La4Br5Cl in C2/m by r2SCAN+rVV10 -> unscreened plasma energy of free electrons 2.02 eV, least unscreened plasma energy over polarisations 1.48 eV, lowest plasmon 12.97 eV, plasmonic quality −ε1/ε2 at 633 nm 0.16, sunlight absorbed by an opaque piece 56 %, daylight through a 10 nm film 60 %
monoclinic LiEu2IrO6 in P2_1/c by DFT-r2SCAN -> unscreened plasma energy of free electrons 0.56 eV, least unscreened plasma energy over polarisations 0.39 eV, sunlight absorbed by an opaque piece 78 %, daylight through a 10 nm film 65 %, mean interband ε2 from 800 to 2500 nm 6.6
CaIr2Si2 in I4/mmm by DFT-r2SCAN -> unscreened plasma energy of free electrons 4.56 eV, least unscreened plasma energy over polarisations 4.20 eV, lowest plasmon 15.39 eV, sunlight absorbed by an opaque piece 49 %, daylight through a 10 nm film 30 %, width of hyperbolic range 0.00 eV
cubic NbFeCoAl in F-43m by DFT-r2SCAN -> unscreened plasma energy of free electrons 3.63 eV, lowest plasmon 20.22 eV, sunlight absorbed by an opaque piece 47 %, daylight through a 10 nm film 17 %, mean interband ε2 from 800 to 2500 nm 20
tetragonal Co5Zn2SiB2 in P4/mbm by DFT-r2SCAN -> unscreened plasma energy of free electrons 2.80 eV, least unscreened plasma energy over polarisations 2.39 eV, lowest plasmon 17.85 eV, plasmonic quality −ε1/ε2 at 633 nm 0.09, sunlight absorbed by an opaque piece 46 %, daylight through a 10 nm film 32 %
tetragonal ZrTi2Al4 in I4/mmm by DFT-r2SCAN -> unscreened plasma energy of free electrons 3.14 eV, lowest plasmon 16.29 eV, sunlight absorbed by an opaque piece 47 %, daylight through a 10 nm film 26 %, mean interband ε2 from 800 to 2500 nm 30
hexagonal LaAl3Ge2 in P6_3/mmc by DFT-r2SCAN -> unscreened plasma energy of free electrons 5.53 eV, least unscreened plasma energy over polarisations 4.08 eV, lowest plasmon 14.40 eV, plasmonic quality −ε1/ε2 at 633 nm 0.52, sunlight absorbed by an opaque piece 29 %, daylight through a 10 nm film 20 %
tetragonal Ti3Ni12Si in P4/mmm by DFT-r2SCAN -> unscreened plasma energy of free electrons 1.93 eV, least unscreened plasma energy over polarisations 1.19 eV, lowest plasmon 14.01 eV, plasmonic quality −ε1/ε2 at 633 nm 0.16, sunlight absorbed by an opaque piece 36 %, daylight through a 10 nm film 12 %
orthorhombic SrMg6In6 in Immm by DFT-r2SCAN -> unscreened plasma energy of free electrons 4.79 eV, least unscreened plasma energy over polarisations 4.08 eV, lowest plasmon 11.18 eV, plasmonic quality −ε1/ε2 at 633 nm 0.71, sunlight absorbed by an opaque piece 24 %, daylight through a 10 nm film 14 %
NbNiAuAl in P4mm by DFT-r2SCAN -> unscreened plasma energy of free electrons 6.25 eV, least unscreened plasma energy over polarisations 4.49 eV, lowest plasmon 15.92 eV, sunlight absorbed by an opaque piece 39 %, daylight through a 10 nm film 28 %, width of hyperbolic range 0.00 eV
rhombohedral Sc4C2Bi in R-3m by DFT-r2SCAN -> unscreened plasma energy of free electrons 3.35 eV, least unscreened plasma energy over polarisations 1.13 eV, lowest plasmon 7.11 eV, sunlight absorbed by an opaque piece 51 %, daylight through a 10 nm film 39 %, width of hyperbolic range 0.00 eV
monoclinic Ti6NbMn2 in C2/m by DFT-r2SCAN -> unscreened plasma energy of free electrons 3.04 eV, least unscreened plasma energy over polarisations 2.03 eV, lowest plasmon 9.83 eV, sunlight absorbed by an opaque piece 40 %, daylight through a 10 nm film 16 %, width of hyperbolic range 0.00 eV
tetragonal Sc2RuZnC in P4/mmm by DFT-r2SCAN -> unscreened plasma energy of free electrons 3.46 eV, least unscreened plasma energy over polarisations 3.39 eV, lowest plasmon 15.12 eV, sunlight absorbed by an opaque piece 47 %, daylight through a 10 nm film 25 %, width of hyperbolic range 0.02 eV
tetragonal Ba2Sr4As3O2 in I4/mmm by r2SCAN+rVV10 -> unscreened plasma energy of free electrons 1.51 eV, least unscreened plasma energy over polarisations 0.42 eV, lowest plasmon 0.90 eV, width of clear window above plasmon 1.14 eV, sunlight absorbed by an opaque piece 76 %, daylight through a 10 nm film 85 %
Pd6GaAl in P4/mmm by DFT-r2SCAN -> unscreened plasma energy of free electrons 4.91 eV, least unscreened plasma energy over polarisations 4.73 eV, plasmonic quality −ε1/ε2 at 633 nm 0.04, sunlight absorbed by an opaque piece 38 %, daylight through a 10 nm film 14 %, width of hyperbolic range 0.00 eV
rhombohedral Y3AgZn8 in R3m by DFT-r2SCAN -> unscreened plasma energy of free electrons 3.33 eV, least unscreened plasma energy over polarisations 2.97 eV, lowest plasmon 12.19 eV, plasmonic quality −ε1/ε2 at 633 nm 0.49, sunlight absorbed by an opaque piece 34 %, daylight through a 10 nm film 26 %
Ru2FeSi in Fm-3m by DFT-r2SCAN -> unscreened plasma energy of free electrons 4.64 eV, lowest plasmon 20.49 eV, sunlight absorbed by an opaque piece 46 %, daylight through a 10 nm film 16 %, mean interband ε2 from 800 to 2500 nm 16
Heusler TiMnCo2 by DFT-r2SCAN -> unscreened plasma energy of free electrons 3.76 eV, lowest plasmon 9.37 eV, sunlight absorbed by an opaque piece 46 %, daylight through a 10 nm film 15 %, mean interband ε2 from 800 to 2500 nm 17
orthorhombic BaCa2Au2 in Cmc2_1 by DFT-r2SCAN -> unscreened plasma energy of free electrons 2.41 eV, least unscreened plasma energy over polarisations 2.13 eV, lowest plasmon 8.57 eV, plasmonic quality −ε1/ε2 at 633 nm 1.2, sunlight absorbed by an opaque piece 35 %, daylight through a 10 nm film 52 %
tetragonal Ti2Co3Zn in P4/mmm by DFT-r2SCAN -> unscreened plasma energy of free electrons 3.11 eV, least unscreened plasma energy over polarisations 1.11 eV, lowest plasmon 15.01 eV, sunlight absorbed by an opaque piece 46 %, daylight through a 10 nm film 16 %, width of hyperbolic range 0.00 eV
Y2PdGa6 in Fm-3m by DFT-r2SCAN -> unscreened plasma energy of free electrons 4.28 eV, lowest plasmon 14.31 eV, sunlight absorbed by an opaque piece 41 %, daylight through a 10 nm film 16 %, mean interband ε2 from 800 to 2500 nm 31
orthorhombic CaYPd2Al4 in Amm2 by DFT-r2SCAN -> unscreened plasma energy of free electrons 4.23 eV, least unscreened plasma energy over polarisations 3.82 eV, lowest plasmon 14.26 eV, plasmonic quality −ε1/ε2 at 633 nm 0.13, sunlight absorbed by an opaque piece 41 %, daylight through a 10 nm film 28 %
tetragonal Hf2MnAl in P4/mmm by DFT-r2SCAN -> unscreened plasma energy of free electrons 2.66 eV, lowest plasmon 16.54 eV, sunlight absorbed by an opaque piece 46 %, daylight through a 10 nm film 14 %, width of hyperbolic range 0.00 eV, mean interband ε2 from 800 to 2500 nm 19
Ni3PdAl4 in P4/mmm by DFT-r2SCAN -> unscreened plasma energy of free electrons 7.18 eV, least unscreened plasma energy over polarisations 7.06 eV, lowest plasmon 18.07 eV, plasmonic quality −ε1/ε2 at 633 nm 0.08, sunlight absorbed by an opaque piece 36 %, daylight through a 10 nm film 49 %
tetragonal NbRuRhGe in I-4m2 by DFT-r2SCAN -> unscreened plasma energy of free electrons 2.96 eV, least unscreened plasma energy over polarisations 2.33 eV, lowest plasmon 22.06 eV, sunlight absorbed by an opaque piece 44 %, daylight through a 10 nm film 15 %, width of hyperbolic range 0.00 eV
monoclinic Ba2Pd6PtSi in C2/m by DFT-r2SCAN -> unscreened plasma energy of free electrons 2.52 eV, least unscreened plasma energy over polarisations 2.13 eV, sunlight absorbed by an opaque piece 47 %, daylight through a 10 nm film 24 %, width of hyperbolic range 0.00 eV, mean interband ε2 from 800 to 2500 nm 26
cubic Rh2CrAl in Fm-3m by DFT-r2SCAN -> unscreened plasma energy of free electrons 2.26 eV, lowest plasmon 17.46 eV, plasmonic quality −ε1/ε2 at 633 nm 0.05, sunlight absorbed by an opaque piece 43 %, daylight through a 10 nm film 18 %, mean interband ε2 from 800 to 2500 nm 32
rhombohedral Sc3ZrIr4 in R-3m by DFT-r2SCAN -> unscreened plasma energy of free electrons 5.05 eV, least unscreened plasma energy over polarisations 5.00 eV, lowest plasmon 12.83 eV, plasmonic quality −ε1/ε2 at 633 nm 0.44, sunlight absorbed by an opaque piece 42 %, daylight through a 10 nm film 40 %
monoclinic ZrTiSi2 in P2_1/m by DFT-r2SCAN -> unscreened plasma energy of free electrons 2.63 eV, lowest plasmon 18.25 eV, sunlight absorbed by an opaque piece 46 %, daylight through a 10 nm film 27 %, width of hyperbolic range 0.00 eV, mean interband ε2 from 800 to 2500 nm 40
Hf3ZrC2Se2 in P3m1 by DFT-r2SCAN -> unscreened plasma energy of free electrons 3.13 eV, least unscreened plasma energy over polarisations 2.41 eV, lowest plasmon 21.04 eV, plasmonic quality −ε1/ε2 at 633 nm 0.19, sunlight absorbed by an opaque piece 49 %, daylight through a 10 nm film 41 %
hexagonal Ca2PdCuSb2 in P-6m2 by DFT-r2SCAN -> unscreened plasma energy of free electrons 3.71 eV, least unscreened plasma energy over polarisations 0.64 eV, lowest plasmon 1.36 eV, width of clear window above plasmon 0.00 eV, sunlight absorbed by an opaque piece 55 %, daylight through a 10 nm film 35 %
rhombohedral Mg2Pt3Sb in R-3m by DFT-r2SCAN -> unscreened plasma energy of free electrons 5.54 eV, least unscreened plasma energy over polarisations 3.70 eV, lowest plasmon 15.60 eV, plasmonic quality −ε1/ε2 at 633 nm 0.35, sunlight absorbed by an opaque piece 37 %, daylight through a 10 nm film 28 %